Formula; Space group; Method; Result
SnPb2S3; Amm2, No. 38; r2SCAN+rVV10; mean atomic volume 25.2 A^3/atom
Sn4Mn3PdY2; P-4m2, No. 115; hybrid DFT (HSE06); E_f -0.39 eV/atom